DFT results

Q: What does GGA-PBEsol give for the neutral Sb vacancy (next to 4 La and 2 Y) in La3YSb4 in Cmmm (32-atom simulation cell, with respect to the elemental phases)?
A: The defect formation energy is 3.08 eV.